First-principles data

Task: estimate the rev-vdW-DF2 result for the reaction Sc(N(CH3)2)3* → Sc(CH3NCH2)(N(CH3)2)2* + H* on Sc/Si-terminated ScSi(010) (axes c < a < b) (remark: the barrier may be too low, as DFT didn't follow the whole path).
Answer: carbon-hydrogen distance in the activated complex (bond being broken) 1.60 angstrom, magnitude of the TS imaginary frequency with the slab atoms held fixed 976 1/cm, q_ads(TS), net Bader charge -1.13 e and ZPE correction to the forward barrier -0.17 eV

Task: estimate the r2SCAN+rVV10 result for the band of the O-H stretch of OH bonded to Si (2 modes per cell) at the reacting site before the step O-H* + HfCl4 → O-HfCl3* + HCl on α-cristobalite SiO2(101) with 2.4 OSiMe3 and 2.4 OH per nm² (1.6 nm² cell) (remark: one of several forms of this termination).
Answer: mean bond distance of the stretching bonds 0.963 angstrom and Cartesian force constant of the bonded pair projected onto the bond axis 49.4 eV/Å²

Task: estimate the RPBE//r2SCAN+rVV10 result for the reaction Cd* + 2 F* + SiH4(g) → Cd vacancy + CdHF(g) + SiH3F(g) at a top Cd atom (originally bonded to 7 F) on CdF2(111) (1.50 nm² cell) (remark: r2SCAN+rVV10 missed its lab check on which materials etch).
Answer: overall reaction energy per removed atom 1.37 eV

Q: What does optB88-vdW//rev-vdW-DF2 give for OC(O)CCO(ads) → CC(O)O(ads) + CO(ads) on Ir(100) (remark: the same calculation in rev-vdW-DF2 missed its lab check)?
A: The activation barrier relative to the adsorbed reactant is 0.45 eV.

Q: What does HISS give for a pair made of interstitial Fe and substitutional B in Si (μ_tot(q = +1) = 4 μB, μ_tot(q = 0) = 3 μB)?
A: The total mass-weighted distortion ΔQ (+1/0) is 1.17 amu^½ Å and the largest atom displacement on changing charge state, +1/0 is 0.09 angstrom.

Q: What does r²SCAN give for an O atom (bonded to 1 Ga and 3 Zn at 1.84 to 2.11 Å) (the lower in coupling of 2 such) in amorphous gallium-zinc oxide (1:1 Ga:Zn) (defect-free, melt-quenched sample 7) (remark: such values missed their lab check; a learned potential made the glass)?
A: The nuclear quadrupole coupling constant C_Q of ¹⁷O is -2.65 MHz and the EFG asymmetry parameter η is 0.82.

Task: estimate the r²SCAN result for a Ga atom (bonded to 5 O; 3.91 Å from the defect) at interstitial H (charge +1; as a hydroxyl; nearest metals Ga at 2.3 Å, In at 2.6 Å, Ga at 2.7 Å, In at 2.9 Å and In at 2.9 Å) in amorphous indium-gallium oxide (1:5 In:Ga) (remark: not checked against measurements; a learned potential made the glass; without the cell's charged background, about 0.2 eV higher per unit of positive charge; with the core hole its sign may differ).
Answer: initial-state chemical shift of the Ga 1s binding energy from its mean in the defect-free film 0.40 eV and ΔEB(Ga 1s, initial state) with respect to the same site in the defect-free cell 0.14 eV

Task: estimate the r2SCAN molecular dynamics result for the recoil ejection of Ga(OH) from the surface of rearranged amorphous InGaZnO4 with OH (single-trajectory MD, 16.61 eV recoil of the whole Ga(OH) group along the outward surface normal, 3 Ga-O bonds to the surface, Ga 2.48 Å below the highest atom, 1.16 nm² cell, 0 K, departing fragment including ligands taken along by the kicked atoms and excluding any that broke off) (remark: may be off, as the trajectory didn't conserve energy well; a learned potential made the glass).
Answer: restoring force on the departing fragment at 82.23 fs 2.46 eV/Å, restoring force on the departing fragment at 100.23 fs 0.68 eV/Å, restoring force on the departing fragment at 121.23 fs 1.95 eV/Å, restoring force on the departing fragment at 143.43 fs 0.29 eV/Å, restoring force on the departing fragment at 172.35 fs 1.12 eV/Å and restoring force on the departing fragment at 205.35 fs 2.35 eV/Å

Task: estimate the HSE06 result for Mg on In's site next to a vacancy of In in bixbyite In2O3 (space group Ia-3) (on the In site with 6 O neighbours at a mean 2.18 Å and the In site with 6 O neighbours at a mean 2.19 Å, net spin 2 μB at charge 0 and 1 μB at charge -1) (remark: the carrier changes its orbital on the way; one vibration describes it poorly; the host also self-traps holes; from an extrapolated curve; such barriers missed their lab check, and real ones can be far lower).
Answer: classical hole trapping barrier from configuration-coordinate potential energy curves, defect charge -1 before capture 0.00 eV and non-radiative hole-capture barrier by Marcus theory, starting from charge state -1 0.00 eV

Q: What does HSE06 ΔSCF on r2SCAN+rVV10 geometries give for a C atom (in C2H6N; bonded to 3 H and N; C-N 1.42 Å) of the adsorbed product of the step Hf(NMe2)4 → Hf(NMe2)3* + NMe2* on bare w-ZnO(10-10) (0.75 nm⁻² coverage) (remark: not checked against measurements; the product may have lower forms)?
A: The C 1s core-level shift (CLS) vs. C bonded to 3 H and N in gas-phase TDMAH, averaged over 8 such atoms is -0.56 eV.

Task: estimate the r2SCAN on HSE06 geometries result for a pair made of an O antisite on the N site and F at the O position in sinoite (Si2N2O) (charge +1, spin 1/2, about C1 symmetry, nucleus: O with 2 Si at 1.60 to 1.63 Å, 3.78 Å from the atom with the most spin) (remark: this charge is never the stable one; in a test radical the isotropic part was over 25% off the all-electron value).
Answer: ¹⁷O isotropic hyperfine coupling constant -6.28 MHz and electron–nuclear dipolar coupling constant T for ¹⁷O (A∥ = A_iso + 2T) -0.56 MHz

Q: What does HSE06 give for a pair made of Hf at the Al position and Be at the Al position in AlN (charge -1, spin 1/2, about C1 symmetry, nucleus: Al with 4 N at 1.87 to 1.92 Å, 2.97 Å from the atom with the most spin)?
A: The ²⁷Al CQ is 2.78 MHz, the EFG asymmetry parameter η is 0.63, the local spin population from Voronoi analysis is 0.095 electrons, the s-projected spin magnetization within the atom's PAW sphere is 0.001 electrons, the net p-electron spin within the atom's projector augmented-wave sphere is 0.010 electrons and the d-orbital spin population in the atom's PAW sphere is 0.010 electrons.

Task: estimate the r2SCAN+rVV10 result for an isolated slab of 6 cation layers cleaved from bulk brookite TiO2 parallel to (010) (indexed with a = 9.2 Å, b = 5.4 Å, c = 5.1 Å, coverage of 5 H2O per 47 Å² on each surface) (remark: not checked against measurements; some molecules are loosely bound and turn easily; sensitive to the arrangement of H; the k-mesh can miss a band edge).
Answer: χ (bulk CBM, two-surface average) 4.38 eV

Q: What does ωB97X-D3(BJ) give for the saddle point for the gas-phase ReCl5 + SiH(CH3)3 → ReHCl4 + SiCl(CH3)3 ligand-exchange reaction (triplet pathway)?
A: The d(Re–Cl) of the breaking bond is 2.39 angstrom, the Mayer bond index of the breaking Re···Cl bond is 0.71, the d(Si–H) of the breaking bond is 1.79 angstrom, the Mayer bond index of the breaking Si···H bond is 0.25, the Re-H distance (forming bond) is 1.69 angstrom and the MBO(Re···H) for the bond being formed is 0.60.

Task: estimate the HISS result for a silicon vacancy close to the Si(001)/Si4O5N2 interface (3.4 Å on the Si side of interface 1, site bonded to 4 Si atoms) (remark: one site in one model; a nearby site is lower; a lower state of another sort isn't counted; not converged with the cell's size; a broken-symmetry spin state; the same calculation in HSE06 missed its lab check).
Answer: U_eff (q = -1) 0.42 eV

Task: estimate the vdW-DF2 result for SiH(NMe2)3 adsorbed on W(110), with half a layer of O in threefold hollows (2×1) (molecular adsorbate, areal density 0.88 nm⁻²) (remark: not checked against measurements; at best metastable, as a reacted form is lower in r2SCAN+rVV10).
Answer: adsorbate binding energy Eb (more negative = stronger binding) -0.25 eV

Task: estimate the r2SCAN + transition-state theory with a kT/h prefactor result for a near-interface Ge dangling bond with two Si and one Ge back-bonds at SiO2 on strain-relaxed Si0.75Ge0.25(001) (1.4 Å into the Si0.75Ge0.25 from interface 1, total charge +1, reaction: Ge-H + H in a bond of the channel → bare Ge + H2) (remark: one path at one site in one model; the same calculation in HSE06 missed its lab check).
Answer: log10 of the reverse-reaction rate per second with zero-point vibrational energy correction, 125 °C 3.7 and log10 of the reverse-reaction rate per second with zero-point vibrational energy correction, 400 °C 7.7

Q: What does DD-r2SCAN give for a pair made of interstitial Cu and Sc at the Hf position in monoclinic HfO2 (N↑ − N↓ equivalent to 0 μB at q = 0 and 1 μB at q = -1, higher-lying local minimum at q = 0) (remark: one charge is never the lowest (negative U); the host also self-traps holes; such values missed their lab check)?
A: The Eem for hole capture at q = -1 (vertical, if radiative) is 4.34 eV.

Task: estimate the PBEsol result for migration of Cu atoms through the bulk aluminum lattice (remark: the same calculation in r2SCAN missed its lab check).
Answer: Ea (diffusion, incl. any defect formation) 1.34 eV

Task: estimate the PBEsol result for Ru36Al24O40 in amorphous form (melt-and-quench method) (remark: its elements have begun to separate, so it may depend on the cell's size; a learned potential made the glass).
Answer: smallest distance between two aluminum atoms 2.58 angstrom, minimum Al–Ru nearest-neighbour separation 2.50 angstrom, minimum Al–O nearest-neighbour separation 1.68 angstrom, smallest distance between two ruthenium atoms 2.26 angstrom, minimum Ru–O nearest-neighbour separation 1.89 angstrom and smallest distance between two oxygen atoms 2.35 angstrom

Task: estimate the PBE0-D3(BJ)/SMD//B3LYP-D4 result for the aqueous cleavage of the Si-O bond of Si((CH2)3NH2)(OH)2-OSiH3 (a cluster model of a low-k film or a silane's monolayer) by acid hydrolysis with H3O⁺ (associative attack at 1 molar etchant, with 3 more water molecules included explicitly) (remark: this method missed its lab check).
Answer: largest free energy barrier at 25 °C measured from the reactants or any preceding minimum 93.2 kJ/mol and base-10 logarithm of the per-bond Eyring rate in s⁻¹ at 25 °C and an etchant concentration of 1 mol L⁻¹ -3.5

Task: estimate the r2SCAN on HSE06 geometries result for a pair made of Ti at the Zr position and C at the O position in monoclinic ZrO2 (space group P21/c) (charge +1, spin 1/2, on the O site with 3 Zr at a mean 2.09 Å, about C1 symmetry, nucleus: Zr with 7 O at 2.03 to 2.38 Å, 3.16 Å from the atom with the most spin) (remark: not checked against measurements; this charge is never the stable one).
Answer: e²qQ/h (⁹¹Zr) -41.5 MHz

Task: estimate the rev-vdW-DF2 result for adsorbed CH3CNCH3 on Al-terminated NiAl(100) (remark: this method missed its lab check).
Answer: E_form (ref. CH4(g), NH3(g), H2(g)) 1.33 eV

Task: estimate the ωB97X-D3(BJ) result for an intermediate of the gas-phase protolysis PtH(CH3)(cod) + H2 → PtH2(cod) + CH4 (singlet, whose only reacting bonds are the old Pt-C and the new Pt-H; cod: 1,5-cyclooctadiene).
Answer: entropy difference ΔS vs. free reactants (298 K, 1 bar) -129.8 J/(mol K), length of the additional Pt-H bond between the two reactants 1.56 angstrom, Mayer bond order of the additional Pt–H bond between the two reactants 0.84 and overall charge on the first reactant's atoms by Hirshfeld (stockholder) partitioning 0.15 e